Simulation summary

* Ar (100) on a 4H SiC (11-20) substrate: r2SCAN+rVV10 ideal work of separation (W_sep) 0.177 J/m2, minimum distance across the interface d_min 3.41 angstrom, interface dipole Δ -0.427 eV